Crystal, Space group, Method, Density of states at the Fermi level [states/eV per atom]
CoB, Pnma, DFT (r2SCAN), 0.089